First-principles data

At the HSE06 hybrid DFT level, Si–Sb–Te glass (14 at.% Si, 7 at.% Sb and 79 at.% Te) (remark: a learned potential made the glass) shows a calculated Eg excluding tail states of 1.403 eV. According to HSE06 hybrid DFT, Si–Sb–Te–S glass (11 at.% Si, 22 at.% Sb, 58.3 at.% Te and 8.7 at.% S) (remark: a learned potential made the glass) has a calculated Eg excluding tail states of 1.526 eV.